Computed values

| Formula | Space group | Case | Functional | Remark | Vacuum work function [eV] |
|---|---|---|---|---|---|
| BiLi | P4/mmm | (110) surface plane, 7.1 Å thick | DFT-LDA | doubtful | 4.36 |
| Hf | - | slab cut parallel to the (101̄0) plane, ~11 Å thick, outermost Hf replaced by Sc | r2SCAN+rVV10 | - | 3.43 |
| PtNiGeSi | P21/m | (010) surface, 3.5 Å film | DFT-LDA | - | 4.77 |
| NaTh3 | Pm-3m | (111) surface, 14.3 Å film | r2SCAN+SOC | - | 3.48 |
| MoTa | Cmmm | (100) surface plane, 11.2 Å thick | DFT (PBE) | - | 3.90 |
| ZnSiN2 | R-3m | (11-20) surface, 4.2 Å film | RPBE | - | 4.04 |
| ordered Hf₀.₅Zr₀.₅Au₂ | C2/m | (100) surface plane, 4.4 Å thick | DFT (PBEsol) | - | 5.06 |
| FePdSi4 | R-3m | (11-20) surface, 3.8 Å film | DFT-LDA | - | 5.00 |